[r2SCAN] SrHf2S4 in Cmcm, no. 63: bulk resistivity times mean free path along the axis where the product is largest = 106 ×10⁻¹⁶ Ω m²